Relaxed structures from a DFT study of the reaction SiH3* + H* → SiH4(g) (recombinative desorption) at an adatom and the nearest rest atom (N-SiH3 and Al-H) on otherwise H-covered AlN(0001)-2×2 with N adatoms

They can include metastable forms and reference structures, such as a clean host or a free molecule. Learned potentials proposed many of the starting structures, and made any amorphous part.

A slab (Al48B3F9H17N51Si), relaxed in r2SCAN+rVV10 with the first 45 atoms held:
129
Lattice="10.7519 0 0 -5.3759 9.3114 0 0 0 27.5" pbc="T T F"
F 3.006 1.156 6
F 8.248 2.026 6
F -0.502 3.026 6
F -2.37 4.259 6
F 2.872 5.129 6
F 4.874 6.13 6
F 3.006 7.363 6
F -2.504 8.233 6
F -0.502 9.234 6
B 3.584 0 6.457
B -1.792 3.104 6.457
B 3.584 6.208 6.457
H 8.96 0 6.987
H 0.896 1.552 6.987
H 6.272 1.552 6.987
H 3.584 3.104 6.987
H 0.896 4.656 6.987
H 6.272 4.656 6.987
H -1.792 6.208 6.987
H -4.48 7.76 6.987
H 0.896 7.76 6.987
N 3.584 0 7.997
N 8.96 0 7.997
N 0.896 1.552 7.997
N 6.272 1.552 7.997
N -1.792 3.104 7.997
N 3.584 3.104 7.997
N 0.896 4.656 7.997
N 6.272 4.656 7.997
N -1.792 6.208 7.997
N 3.584 6.208 7.997
N -4.48 7.76 7.997
N 0.896 7.76 7.997
Al 1.792 0 8.585
Al 7.168 0 8.585
Al -0.896 1.552 8.585
Al 4.48 1.552 8.585
Al 1.792 3.104 8.585
Al 7.168 3.104 8.585
Al -0.896 4.656 8.585
Al 4.48 4.656 8.585
Al -3.584 6.208 8.585
Al 1.792 6.208 8.585
Al -0.896 7.76 8.585
Al 4.48 7.76 8.585
N 7.172 0.007 10.467
N 9.852 1.545 10.474
N 4.484 1.559 10.463
N 1.796 3.11 10.467
N 7.164 3.097 10.474
N 4.477 4.649 10.474
N -0.893 4.663 10.463
N -3.58 6.214 10.467
N 1.788 6.201 10.474
N -0.9 7.753 10.474
N 4.484 7.767 10.463
N -3.588 9.304 10.474
Al 3.59 0.011 11.084
Al 0.895 1.55 11.066
Al 6.258 1.553 11.103
Al -1.785 3.115 11.084
Al 3.593 3.092 11.102
Al 0.881 4.657 11.102
Al 6.272 4.654 11.066
Al -1.784 6.196 11.104
Al 3.591 6.22 11.083
Al 0.895 7.759 11.066
Al 6.258 7.761 11.104
Al 3.592 9.3 11.103
N 0.897 1.553 12.917
N 6.275 4.658 12.917
N 0.896 7.763 12.917
N 3.597 0.024 12.982
N 6.247 1.552 12.991
N -1.778 3.127 12.981
N 3.597 3.082 12.991
N 0.87 4.655 12.991
N -1.779 6.186 12.992
N 3.598 6.232 12.98
N 6.247 7.759 12.992
N 3.596 9.289 12.991
Al 1.787 0.012 13.544
Al -0.883 1.554 13.543
Al 1.785 3.091 13.544
Al 7.164 3.117 13.543
Al 4.495 4.659 13.537
Al 1.786 6.222 13.538
Al -0.883 7.763 13.544
Al 1.785 9.301 13.549
Al 7.162 6.196 13.551
Al 4.48 1.55 13.712
Al -0.897 4.655 13.713
Al 4.48 7.76 13.713
N 1.775 0.031 15.387
N -0.861 1.552 15.386
N 1.774 3.072 15.386
N 7.154 3.136 15.386
N 4.518 4.659 15.381
N 1.775 6.241 15.381
N 7.152 6.177 15.393
N -0.86 7.764 15.387
N 1.774 9.283 15.39
N 4.479 1.557 15.833
N -0.891 4.657 15.833
N 4.479 7.758 15.833
Al 0.895 1.551 16.02
Al 6.273 4.655 16.02
Al 0.896 7.761 16.02
Al 3.492 3.269 16.131
Al 1.086 4.657 16.131
Al 3.49 6.047 16.131
Al 8.866 0.163 16.152
Al 6.46 1.556 16.152
Al 8.869 2.943 16.152
Al -1.882 6.372 16.153
Al -4.292 7.76 16.153
Al -1.886 9.153 16.153
N 8.066 1.555 17.334
N 2.69 4.659 17.341
N -2.686 7.763 17.336
H 0.899 1.567 17.648
H 6.249 4.644 17.648
H 0.908 7.739 17.648
H 8.066 1.555 18.347
H -2.686 7.763 18.349
Si 2.694 4.654 19.068
H 3.155 3.347 19.617
H 1.336 4.907 19.627
H 3.597 5.702 19.623
